DFT results

* barium lanthanum rhodium germanide BaLaRh2Ge2 (No. 99): HSE06 hybrid DFT (remark: doubtful: it relaxed to a cell whose proportions differ from the given one's by over 8%) V/N 25.7 Å³ per atom
* Hf4Si3Ge (No. 25): r2SCAN meta-GGA V/N 20.2 Å³ per atom
* In2PAs (No. 26): GGA-PBEsol V/N 26.7 Å³ per atom
* ZnIn2GeO6 (No. 148): GGA-PBEsol V/N 11.1 Å³ per atom
* yttrium palladium phosphide YPdP (No. 194), +1% isotropic strain within the (0001) plane: OFR2 V/N 18.6 Å³ per atom
* calcium manganese fluoride CaMnF6 (No. 148), uniaxial strain ε = -1.5% along [0001]: HISS V/N 15.7 Å³ per atom
* CdSbO2F (No. 11), +1% isotropic strain within the (100) plane: HSE06+D3(BJ) V/N 15.2 Å³ per atom
* Sn4SSeTe2 (No. 166), at p = 6 GPa: GGA-PBEsol V/N 25.3 Å³ per atom
* Ru3AlNi2 (P3m1): GGA-PBEsol V/N 12.5 Å³ per atom
* In2Al3P5 (I-4m2): GFN1-xTB (tight binding) V/N 23.4 Å³ per atom
* GaAlAsSb (P3m1), at 8 GPa: MS2 V/N 23.3 Å³ per atom
* ZnHg3Te4 (P-43m): WC V/N 33.0 Å³ per atom
* Cr-Au compound CrAu4 (No. 12), +1.5% isotropic strain within the (001) plane: SevenNet-l3i5 (machine-learned potential) V/N 17.6 Å³ per atom
* Ga7P2As4Sb (No. 160): r2SCAN+rVV10 V/N 22.6 Å³ per atom
* Pb4SSe2Te (No. 10): PET-MAD-S 1.6 (machine-learned potential) V/N 30.3 Å³ per atom
* MoPt (Pmma): r2SCAN meta-GGA V/N 15.2 Å³ per atom